- bare TiO2 anatase (101) surface, Cl atom (bonded to 3 F, and to O of the surface) of intact adsorbed ClF3, adsorbed at an areal density of 0.86/nm²: r²SCAN+rVV10 (remark: at best metastable, as a reacted form is lower) smallest bonded Cl–F distance 1.68 Å, Cl-F bond length (max) 1.85 Å, chlorine–oxygen bond distance to the surface 2.03 Å, height relative to the topmost heavy atom of the surface before adsorption 1.5 Å